Simulation summary

r2SCAN predicts that calcium-doped GaSb (F-43m) with a dopant concentration of 5.5×10²⁰ atoms/cm³ (3.12% of the gallium replaced) (uncharged dopants in a regular array, lattice held at its r2SCAN+rVV10 size and shape before doping, 3m symmetry at the dopant) (remark: not checked against measurements; another form is close in energy, and other methods may prefer it) has a mean nearest-neighbor distance of Ca of 3.174 Å, a shortest nearest-neighbor distance of Ca of 2.949 Å, a longest nearest-neighbor distance of Ca of 4.439 Å, a displacement of Ca from the lattice site of 2.23 Å, a mean nearest-neighbor distance of the replaced atom in the undoped host of 2.643 Å and a computed change in the band gap from the dopants' lattice strain alone of -0.030 eV.